First-principles data

| Compound | Space group | Functional | Remark | Effective mass of electrons [mₑ] |
|---|---|---|---|---|
| tetragonal Sr₄SnTe₅ | I4/mmm | HSE06 | - | 0.17 |
| tetragonal BaAg₂Cl₈ | I422 | r2SCAN | - | 0.97 |
| tetragonal AlGaSe₅ | I4̄ | rSCAN | doubtful | 0.64 |
| orthorhombic Rb₃AgO₂ | Ibam | r²SCAN+D3(BJ) | - | 0.64 |
| AgCdInSe3 | Cm | AK13 | - | 0.18 |
| monoclinic Pb₃Hg₂Se₃Te₂ | Cm | r2SCAN | doubtful: this method may have relaxed the cell to another structure than the given one | 0.22 |
| tetragonal AuLiCuPSe₄ | I4̄ | PBEsol | - | 0.09 |
| Zn4S3Te | I-42m | WC+SOC | - | 0.14 |
| monoclinic Na₃Ag₂F₄Br | Cm | r2SCAN | - | 0.48 |
| rhombohedral silver aluminum ditelluride (AgAlTe₂) | R3̄m | PBEsol | doubtful: the gap is so narrow that the bands may be inverted | 0.29 |
| orthorhombic SrYAgS₂Se | Cmcm | r2SCAN | - | 0.82 |
| InSbSTe2 | C2/m | r²SCAN+D4 | - | 0.26 |